Computed values

Task: estimate the PET-OMat-S (machine-learned potential) result for InGaAl2N4 [I-42m] (+1.2% biaxial strain in the (001) plane).
Answer: wavenumber of the lowest-lying optical phonon at the Brillouin zone centre (negative if imaginary) 169.0 cm^-1

Task: estimate the DFT-HSE06 result for chalcostibite copper antimony disulfide (+3.6% uniaxial strain along [100], other dimensions held).
Answer: wavenumber of the lowest-lying optical phonon at the Brillouin zone centre (negative if imaginary) 36.90 cm^-1

Task: estimate the rVV10 result for Al2 Ni1 Pt1 [P4/mmm] (+1.6% uniaxial strain along [001]).
Answer: wavenumber of the lowest-lying optical phonon at the Brillouin zone centre (negative if imaginary) 89.57 cm^-1

Q: What does DFT-r2SCAN give for Ti3Sn [Pm-3m] (+1.6% biaxial strain in the (001) plane)?
A: The wavenumber of the lowest-lying optical phonon at the Brillouin zone centre (negative if imaginary) is 151.6 cm^-1.